Relaxed structures from a DFT study of the aqueous cleavage of the Si-N bond of Si(NH2)2(OH)-NHSiH3 (a cluster model of silicon nitride) by OH⁻ with N(CH3)4⁺; 3 further explicit waters, its parts already together

They can include metastable forms and fragments. Learned potentials proposed many of the starting structures.

An intermediate (4 C, 28 H, 4 N, 5 O and 2 Si atoms, singlet), relaxed in B3LYP-D4 in a continuum of water:
43
pbc="F F F"
N -2.373 2.548 -0.884
Si -1.362 0.78 -1.501
N -2.583 -0.049 -0.555
O -0.59 -0.697 -2.019
N -1.667 1.306 -3.137
Si -1.217 0.419 -4.541
O -0.028 1.386 -0.717
C 0.536 -1.27 1.654
N 1.805 -1.893 1.152
C 1.472 -2.985 0.181
C 2.638 -0.851 0.467
C 2.573 -2.467 2.304
O -0.236 2.575 1.575
O 1.917 2.154 2.967
O -2.129 0.803 2.18
H -3.358 2.595 -1.16
H -2.339 2.642 0.135
H -2.623 -1.058 -0.69
H -3.532 0.32 -0.548
H 0.373 -0.663 -1.953
H -2.162 2.178 -3.312
H -1.878 -0.907 -4.677
H -1.649 1.233 -5.714
H 0.247 0.199 -4.691
H -1.918 3.382 -1.265
H -0.005 -0.85 0.801
H 0.794 -0.477 2.365
H -0.061 -2.047 2.146
H 0.875 -3.743 0.701
H 0.898 -2.55 -0.646
H 2.407 -3.421 -0.188
H 2.853 -0.051 1.185
H 3.567 -1.32 0.123
H 2.069 -0.454 -0.38
H 1.948 -3.22 2.799
H 3.49 -2.927 1.917
H 2.816 -1.656 3
H -1.434 1.508 2.007
H -0.508 3.503 1.576
H 1.065 2.33 2.432
H 1.725 1.357 3.483
H -0.136 1.918 0.143
H -2.281 0.416 1.285
